{"formula": "diamond cubic Si", "case": "zirconium at an interstitial site, charge +1, spin 3/2, about Td symmetry, nucleus: Si with 4 Si at 2.34 to 2.36 Å, 4.54 Å from the atom with the most spin, mean of 12 alike", "xc": "r2SCAN on HSE06 geometries", "spin-up minus spin-down electron count in the atom's Voronoi cell [electrons]": 0.012}